Simulation summary

In2HfO5 (space group P-1) / r2SCAN / mass density: 7.97 g/cc / decomposition energy ΔE$_{d}$ (compound minus competing phases): 103 meV/atom / cohesive energy of the solid: 5.65 eV/atom
MgSc$_{2}$WTe$_{6}$ (space group P-1, triclinic) / r2SCAN+rVV10 / mass density: 6.10 g/cc / decomposition energy ΔE$_{d}$ (compound minus competing phases): 52 meV/atom / cohesive energy of the solid: 4.28 eV/atom / DOS at E$_{F}$: 0.12 per eV per atom
ZnInTe (space group Pc, monoclinic) / r2SCAN+rVV10 / mass density: 6.14 g/cc / decomposition energy ΔE$_{d}$ (compound minus competing phases): 36 meV/atom / cohesive energy of the solid: 2.60 eV/atom / DOS at E$_{F}$: 0.14 per eV per atom
ScAg$_{3}$GaBi$_{3}$ (space group P3m1, trigonal) / r2SCAN+rVV10 / mass density: 9.13 g/cc / decomposition energy ΔE$_{d}$ (compound minus competing phases): 72 meV/atom / cohesive energy of the solid: 3.21 eV/atom / DOS at E$_{F}$: 0.30 per eV per atom
MnGa$_{2}$Si$_{3}$ (space group P2$_{1}$/c, monoclinic) / r2SCAN / mass density: 5.38 g/cc / decomposition energy ΔE$_{d}$ (compound minus competing phases): 135 meV/atom / cohesive energy of the solid: 3.80 eV/atom / DOS at E$_{F}$: 0.21 per eV per atom
HfTaN$_{3}$ (space group Pcca, orthorhombic) / r2SCAN / mass density: 10.99 g/cc / decomposition energy ΔE$_{d}$ (compound minus competing phases): -34 meV/atom
Bi$_{2}$WO$_{7}$ (space group Pca2$_{1}$, orthorhombic) / r2SCAN+rVV10 / mass density: 8.36 g/cc / decomposition energy ΔE$_{d}$ (compound minus competing phases): 50 meV/atom / cohesive energy of the solid: 5.01 eV/atom
LaAu$_{3}$O$_{6}$ (space group Pmmn, orthorhombic) / r2SCAN / mass density: 8.99 g/cc / cohesive energy of the solid: 4.26 eV/atom
TlInO2 (space group I-42d) / r2SCAN / mass density: 7.73 g/cc / decomposition energy ΔE$_{d}$ (compound minus competing phases): 174 meV/atom / cohesive energy of the solid: 3.78 eV/atom
monoclinic Y2O3 (space group C2/m), no spin / r2SCAN+U / mass density: 5.45 g/cc; vs measured: Y2O3 (monoclinic, C2/m): density 5.43 g/cm³
Ag$_{3}$ZrNbS$_{5}$ (space group Cm, monoclinic) / r2SCAN+rVV10 / mass density: 5.52 g/cc / decomposition energy ΔE$_{d}$ (compound minus competing phases): 108 meV/atom / cohesive energy of the solid: 4.61 eV/atom / DOS at E$_{F}$: 0.14 per eV per atom
Ba$_{3}$Ti$_{3}$O$_{6}$(BO$_{3}$)$_{2}$ (space group P-62m, hexagonal) / r2SCAN+rVV10 / mass density: 5.04 g/cc / decomposition energy ΔE$_{d}$ (compound minus competing phases): 22 meV/atom / cohesive energy of the solid: 6.69 eV/atom
ScMoO$_{4}$ (space group Pbcn, orthorhombic) / r2SCAN+U / mass density: 4.92 g/cc / decomposition energy ΔE$_{d}$ (compound minus competing phases): 37 meV/atom
CuSc$_{2}$Te$_{2}$F$_{4}$ (space group C2/m, monoclinic) / r2SCAN+rVV10 / mass density: 4.45 g/cc / decomposition energy ΔE$_{d}$ (compound minus competing phases): 48 meV/atom / DOS at E$_{F}$: 0.19 per eV per atom
FePd$_{6}$Au (space group Fm-3m, cubic) / r2SCAN / mass density: 12.34 g/cc / decomposition energy ΔE$_{d}$ (compound minus competing phases): 46 meV/atom / cohesive energy of the solid: 4.17 eV/atom / DOS at E$_{F}$: 0.81 per eV per atom
TiV$_{2}$O$_{6}$ (space group C2/m, monoclinic) / r2SCAN+U / mass density: 3.89 g/cc / decomposition energy ΔE$_{d}$ (compound minus competing phases): 15 meV/atom
Ba$_{2}$HfReN$_{5}$ (space group Imma, orthorhombic) / r2SCAN / mass density: 7.75 g/cc / decomposition energy ΔE$_{d}$ (compound minus competing phases): -72 meV/atom / cohesive energy of the solid: 5.84 eV/atom
Cu$_{2}$FeGaS$_{4}$ (space group I-42m, tetragonal) / r2SCAN / mass density: 4.30 g/cc / decomposition energy ΔE$_{d}$ (compound minus competing phases): 25 meV/atom / cohesive energy of the solid: 3.98 eV/atom
Ta3Nb2Ir15 (space group R-3m) / r2SCAN / mass density: 20.23 g/cc / decomposition energy ΔE$_{d}$ (compound minus competing phases): 6 meV/atom / DOS at E$_{F}$: 0.34 per eV per atom
SrCa$_{3}$Fe$_{4}$Sn$_{12}$ (space group Pm-3n, cubic) / r2SCAN / mass density: 6.58 g/cc / cohesive energy of the solid: 3.49 eV/atom / DOS at E$_{F}$: 0.422 per eV per atom
CoHf$_{2}$Se$_{6}$ (space group C2/m, monoclinic) / r2SCAN+rVV10 / mass density: 7.44 g/cc / decomposition energy ΔE$_{d}$ (compound minus competing phases): 42 meV/atom / cohesive energy of the solid: 4.95 eV/atom
ScHf5Nb2Mn11 (space group Pm) / r2SCAN / mass density: 9.23 g/cc / decomposition energy ΔE$_{d}$ (compound minus competing phases): 43 meV/atom / cohesive energy of the solid: 4.55 eV/atom / DOS at E$_{F}$: 0.71 per eV per atom
TiTa$_{2}$AgZnSn$_{2}$Ge (space group Cm, monoclinic), no spin / r2SCAN / mass density: 9.68 g/cc / cohesive energy of the solid: 4.58 eV/atom / DOS at E$_{F}$: 0.405 per eV per atom
CuGe12Si16P3 (space group P1) / r2SCAN / mass density: 3.71 g/cc / decomposition energy ΔE$_{d}$ (compound minus competing phases): 70 meV/atom / cohesive energy of the solid: 4.21 eV/atom
KNbMoO$_{6}$ (space group P4$_{1}$, tetragonal) / r2SCAN+rVV10 / mass density: 3.82 g/cc / decomposition energy ΔE$_{d}$ (compound minus competing phases): 33 meV/atom / cohesive energy of the solid: 5.90 eV/atom
SrSnC (space group Cmce, orthorhombic) / r2SCAN / mass density: 4.68 g/cc / decomposition energy ΔE$_{d}$ (compound minus competing phases): 61 meV/atom / cohesive energy of the solid: 4.69 eV/atom / DOS at E$_{F}$: 0.32 per eV per atom
LuGa$_{3}$ (space group I4/mmm, tetragonal) / r2SCAN / mass density: 8.61 g/cc / cohesive energy of the solid: 3.62 eV/atom / DOS at E$_{F}$: 0.406 per eV per atom
Ru$_{3}$H (space group P6$_{3}$/mmc, hexagonal) / r2SCAN / mass density: 11.85 g/cc / cohesive energy of the solid: 5.24 eV/atom / DOS at E$_{F}$: 0.643 per eV per atom
Au$_{5}$SbS$_{4}$ (space group P2$_{1}$, monoclinic) / r2SCAN+rVV10 / mass density: 8.76 g/cc / cohesive energy of the solid: 3.47 eV/atom
ScCrC$_{2}$ (space group P6$_{3}$/mmc, hexagonal) / r2SCAN / mass density: 4.83 g/cc / decomposition energy ΔE$_{d}$ (compound minus competing phases): 3 meV/atom / cohesive energy of the solid: 6.07 eV/atom / DOS at E$_{F}$: 0.37 per eV per atom
needle-like strontium hafnium selenide (space group Pnma, orthorhombic) / r2SCAN+rVV10 / mass density: 6.41 g/cc / decomposition energy ΔE$_{d}$ (compound minus competing phases): 25 meV/atom / cohesive energy of the solid: 5.20 eV/atom
AgTaSb$_{2}$Te$_{6}$ (space group Cm, monoclinic) / r2SCAN+rVV10 / mass density: 7.26 g/cc / decomposition energy ΔE$_{d}$ (compound minus competing phases): 72 meV/atom / cohesive energy of the solid: 3.35 eV/atom / DOS at E$_{F}$: 0.34 per eV per atom